Simulation summary

formula, symmetry, method, remark, result, experimental value
L21 Ni₂MnGa, -, DFT (PBEsol), -, maximum local magnetic moment 3.19 μ_B; magnetic polarization J 1.00 T; abs(P(EF)) 28 %; energy of the lowest non-ferromagnetic order relative to the ferromagnetic state 70 meV per magnetic atom, "ordered moment = 3.86 μB (L2_1, for Mn), saturation magnetisation = 0.603 T (Heusler, 290 K)"
NaGdGe38Se8S32, P1, r2SCAN meta-GGA, the magnetic order is undecided, maximum local magnetic moment 6.96 μ_B; magnetic polarization J 0.04 T; energy of the lowest non-ferromagnetic order relative to the ferromagnetic state 0.0 meV per magnetic atom, -
Hf₂Ti, "P-6m2, No. 187", r2SCAN meta-GGA, the magnetic order is undecided, maximum local magnetic moment 0.42 μ_B; magnetic polarization J 0.04 T; energy of the lowest non-ferromagnetic order relative to the ferromagnetic state 3 meV per magnetic atom, -
LiHg2Cd8MoS12, P1, r2SCAN+rVV10, the magnetic order is undecided, maximum local magnetic moment 1.72 μ_B; magnetic polarization J 0.06 T; energy of the lowest non-ferromagnetic order relative to the ferromagnetic state 0.0 meV per magnetic atom, -
Sr₆MgCu₂₂, "Fm-3m, No. 225", r2SCAN meta-GGA, the magnetic order is undecided, maximum local magnetic moment 0.02 μ_B; magnetic polarization J 0.02 T; abs(P(EF)) 5 %, -
Ti3O2, R-3m, r2SCAN meta-GGA, -, maximum local magnetic moment 0.79 μ_B; magnetic polarization J 0.00 T; abs(P(EF)) 0.00 %; energy of the lowest non-ferromagnetic order relative to the ferromagnetic state -49.4 meV per magnetic atom, -
TiTa₂N₅, "Cmcm, No. 63", r2SCAN meta-GGA, the magnetic order is undecided, maximum local magnetic moment 0.13 μ_B; magnetic polarization J 0.07 T; abs(P(EF)) 37 %; energy of the lowest non-ferromagnetic order relative to the ferromagnetic state 1 meV per magnetic atom, -
GdAlO₃, "P6₃/mmc, No. 194", r2SCAN meta-GGA, -, maximum local magnetic moment 6.85 μ_B; magnetic polarization J 0.00 T; energy of the lowest non-ferromagnetic order relative to the ferromagnetic state -5 meV per magnetic atom, "GdAlO3 (Pnma): ordered moment = 6.1 μB (for Gd, below 0.83 of the Néel temperature, neutron diffraction)"
Ba₄Cu₃O₇, "P4₂/mmc, No. 131", r2SCAN+U, -, maximum local magnetic moment 0.52 μ_B; magnetic polarization J 0.00 T, -
Y₂AlCr₂F₁₅, "R-3c, No. 167", r2SCAN meta-GGA, -, maximum local magnetic moment 2.38 μ_B; magnetic polarization J 0.00 T; energy of the lowest non-ferromagnetic order relative to the ferromagnetic state -12 meV per magnetic atom, -
Y6WMo5O18, P21, r2SCAN+U, -, maximum local magnetic moment 1.67 μ_B; magnetic polarization J 0.00 T; energy of the lowest non-ferromagnetic order relative to the ferromagnetic state -63 meV per magnetic atom, -
FeTi₆GeO₁₆, "Pmmn, No. 59", r2SCAN+U, -, maximum local magnetic moment 3.37 μ_B; magnetic polarization J 0.00 T; energy of the lowest non-ferromagnetic order relative to the ferromagnetic state -12 meV per magnetic atom, -
Lu₃HfCo₇Ga, "R3m, No. 160", r2SCAN meta-GGA, -, maximum local magnetic moment 1.60 μ_B; magnetic polarization J 0.51 T; abs(P(EF)) 13 %; energy of the lowest non-ferromagnetic order relative to the ferromagnetic state 11 meV per magnetic atom, -
La3Ir3O11, Pn-3, r2SCAN meta-GGA, the magnetic order is undecided, maximum local magnetic moment 0.48 μ_B; magnetic polarization J 0.00 T; abs(P(EF)) 0.00 %; energy of the lowest non-ferromagnetic order relative to the ferromagnetic state -29 meV per magnetic atom, -
La₂TiVO₆, "P2₁/c, No. 14", r2SCAN meta-GGA, -, maximum local magnetic moment 1.74 μ_B; magnetic polarization J 0.00 T; abs(P(EF)) 0.00 %; energy of the lowest non-ferromagnetic order relative to the ferromagnetic state -51 meV per magnetic atom, -
K₈Gd₈O₁₃N₃H₃, "R-3m, No. 166", r2SCAN meta-GGA, the magnetic order is undecided, maximum local magnetic moment 6.89 μ_B; magnetic polarization J 0.15 T; energy of the lowest non-ferromagnetic order relative to the ferromagnetic state -4 meV per magnetic atom, -
YbAl₂GeTe₅, "R3m, No. 160", r2SCAN+D4, the magnetic order is undecided, maximum local magnetic moment 0.09 μ_B; magnetic polarization J 0.00 T; abs(P(EF)) 74 %, -
Mn₃(AsO₄)₂, "P2₁/c, No. 14", r2SCAN+U, -, maximum local magnetic moment 4.28 μ_B; magnetic polarization J 0.00 T; energy of the lowest non-ferromagnetic order relative to the ferromagnetic state -15 meV per magnetic atom, -
monoclinic LuNiO₃, -, r2SCAN+U, -, maximum local magnetic moment 1.49 μ_B; magnetic polarization J 0.23 T; energy of the lowest non-ferromagnetic order relative to the ferromagnetic state 24 meV per magnetic atom, "ordered moment = 0.7 μB (monoclinic P21/n, for Ni, smaller-moment Ni site, charge-ordered)"
LiTiP₂O₇, "P2₁, No. 4", r2SCAN+U, the magnetic order is undecided, maximum local magnetic moment 0.71 μ_B; magnetic polarization J 0.09 T; energy of the lowest non-ferromagnetic order relative to the ferromagnetic state 0.0 meV per magnetic atom, -
Cr₅C₄, "I4/m, No. 87", r2SCAN meta-GGA, -, maximum local magnetic moment 2.08 μ_B; magnetic polarization J 0.43 T; abs(P(EF)) 47 %; energy of the lowest non-ferromagnetic order relative to the ferromagnetic state -44 meV per magnetic atom, -
Mg32V7MoO40, P4/m, r2SCAN+U, the magnetic order is undecided, maximum local magnetic moment 2.21 μ_B; magnetic polarization J 0.02 T; energy of the lowest non-ferromagnetic order relative to the ferromagnetic state -37 meV per magnetic atom, -
AgTa₄S₈, "P6₃mc, No. 186", r2SCAN meta-GGA, the magnetic order is undecided, maximum local magnetic moment 0.18 μ_B; magnetic polarization J 0.00 T; abs(P(EF)) 0.00 %; energy of the lowest non-ferromagnetic order relative to the ferromagnetic state -5 meV per magnetic atom, -
BaPt₅₀, "I4/m, No. 87", r2SCAN meta-GGA, the magnetic order is undecided, maximum local magnetic moment 0.29 μ_B; magnetic polarization J 0.18 T; abs(P(EF)) 15 %; energy of the lowest non-ferromagnetic order relative to the ferromagnetic state 1 meV per magnetic atom, -
Fe₂GeB₂, "Cmmm, No. 65", r2SCAN meta-GGA, -, maximum local magnetic moment 1.70 μ_B; magnetic polarization J 0.82 T; abs(P(EF)) 9 %; energy of the lowest non-ferromagnetic order relative to the ferromagnetic state 20 meV per magnetic atom, -
Mg₇MnGa₈Al₈O₃₂, "C2, No. 5", r2SCAN meta-GGA, the magnetic order is undecided, maximum local magnetic moment 4.10 μ_B; magnetic polarization J 0.11 T; energy of the lowest non-ferromagnetic order relative to the ferromagnetic state 0.0 meV per magnetic atom, -
Zn₂Mn₃O₈, "P6₃mc, No. 186", HSE06 hybrid DFT, the magnetic order is undecided, maximum local magnetic moment 2.59 μ_B; magnetic polarization J 0.79 T; energy of the lowest non-ferromagnetic order relative to the ferromagnetic state 0.0 meV per magnetic atom, -
Mn₃Ir₃Pd₂, "P4mm, No. 99", r2SCAN meta-GGA, -, maximum local magnetic moment 3.86 μ_B; magnetic polarization J 0.00 T; abs(P(EF)) 0.00 %; energy of the lowest non-ferromagnetic order relative to the ferromagnetic state -246.6 meV per magnetic atom, -
Sr4GaSn11O16, P1, HSE06 hybrid DFT, the magnetic order is undecided, maximum local magnetic moment 0.08 μ_B; magnetic polarization J 0.02 T, -
Pb₈Zr₇TcO₂₃F, "P1, No. 1", r2SCAN meta-GGA, the magnetic order is undecided, maximum local magnetic moment 1.16 μ_B; magnetic polarization J 0.04 T, -
spinel CoCr₂O₄, -, HSE06 hybrid DFT, -, maximum local magnetic moment 2.50 μ_B; magnetic polarization J 0.48 T; energy of the lowest non-ferromagnetic order relative to the ferromagnetic state -49 meV per magnetic atom, saturation moment per atom = 0.0257 μB (spinel)
TiV7O16, Pm, r2SCAN meta-GGA, -, maximum local magnetic moment 0.82 μ_B; magnetic polarization J 0.30 T; abs(P(EF)) 100 %; energy of the lowest non-ferromagnetic order relative to the ferromagnetic state 7 meV per magnetic atom, -